[r2SCAN+SOC] MgTaNi₂ (space group #123): density of states within about 0.4 eV of the Fermi level = 0.598 states/eV per atom
[MS-PBEl] YAsTe (space group #129), neutral yttrium-site vacancy (V_Y), relative to the pure elements, supercell of 48 atoms (remark: doubtful: it includes the strain energy of another functional's geometry): formation energy = 5.92 eV
[MACE-MPA-0 (machine-learned potential)] BaCdCu₄O₆ (space group #12): shear modulus (Hill average) = 26.87 GPa, Young's modulus (Hill average) = 73.18 GPa, highest zone-centre vibration of the computed cell = 565.8 cm⁻¹, Poisson's ratio (Hill average) = 0.362, longitudinal speed of sound in a polycrystal = 4.544 km/s, transverse speed of sound in a polycrystal = 2.115 km/s
[HSE06] Hf2CrB6 (space group P-31m), Zr substituting for Hf, 1 in 6: density of states within about 0.4 eV of the Fermi level = 0.144 states/eV per atom, spin polarisation near the Fermi level = 41.70 %, net spin moment of the cell = 7.489 μB, largest spin moment on one atom = 2.781 μB
[HSE06] Cs₂Li₃Br₅ (space group #12): lattice constant a = 15.78 Å, lattice constant b = 4.392 Å, lattice constant c = 10.15 Å, density = 3.572 g/cm³, mean distance to the nearest neighbour = 2.759 Å, β of the conventional cell = 114.9 °
[r2SCAN+SOC] (010)-oriented Sn₂Si₃C₄Ge surface (space group #44), t_film = 6.9 Å: density of states within about 0.2 eV of the Fermi level = 0.169 states/eV per atom
[WC] CsYIn₂Br₆ (space group #146), sulfur dopant on a bromine site (S_Br) (site 1 of 2), site fraction 1/18 (remark: doubtful: it includes the strain energy of another functional's geometry): substitution energy = 1.48 eV
[rev-vdW-DF2] GaInSe₃ (space group #36): hole mass (harmonic mean over directions) = 0.579 m_e
[HISS+SOC] (112̄0)-oriented Pb₃SnS₃Se surface (space group #160), t_film = 6.3 Å (remark: doubtful: the cell's symmetry or starting geometry may have kept it from a lower structure): ionization potential = 4.85 eV
[HSE12s] TiNi4 (space group I4/m), (110) surface, 15.9 Å film: density of states within about 0.2 eV of the Fermi level = 0.628 states/eV per atom
[GFN1-xTB (tight binding)] Al₄As₃P (space group #221): shear modulus (Hill average) = 37.12 GPa, Young's modulus (Hill average) = 98.09 GPa, highest zone-centre vibration of the computed cell = 280.5 cm⁻¹, energy of mixing from AlAs and AlP in the Fm-3m structure = -31.45 meV/atom, Poisson's ratio (Hill average) = 0.321, longitudinal speed of sound in a polycrystal = 5.564 km/s
[OFR2] Cu4Si2Te3Se3 (space group P1): computed band gap = 0.35 eV
[r2SCAN] CdTe (space group Pnma), (001) surface, 7.7 Å film (remark: doubtful: the cells may differ in a second way, such as a distortion that only some of them made, so their differences needn't come from the stated change): ionization potential = 5.79 eV [measured: CdTe (F-43m): ionisation energy 5.9 eV (photoemission threshold)]
[rVV10] SbSeCl (space group #11): hole mass (harmonic mean over directions) = 0.852 m_e
[HSE06] (010)-oriented ZrTiN surface (space group #12), t_film = 7.9 Å (remark: doubtful: it includes the strain energy of another functional's geometry): surface energy = 2.30 J/m2
[PBEsol] HfPt₇ (space group #12), neutral hafnium antisite on the platinum site (Hf_Pt) (next to 12 Pt), 32-atom supercell, Pt-rich conditions (remark: doubtful): formation energy = 0.90 eV